Calculated properties

Formula	Case	Theory	Remark	net Ru loading per cycle at T = 100 °C [atoms/nm²]	net Ru loading per cycle at T = 200 °C [atoms/nm²]	net Ru loading per cycle at T = 400 °C [atoms/nm²]
thermal ALD of Ru on Ru(0001) from Ru(CH2CHCHCH2)(PhEt), then CH3CH2OH	doses: 10 Pa for 2 s then 100 Pa for 10 s, with 5 s purges, PhEt: ethylbenzene	a mean-field microkinetic model on optB88-vdW//rev-vdW-DF2 (worse than guessing on published processes)	this model missed its lab check; the precursor already loosens a ligand as it lands; the model has no sink for the precursor's carbon, so any that stays limits growth; no growth of Ru, with solid C favoured; that may be false, as this functional puts deposition too far uphill	0.00	0.00	0.00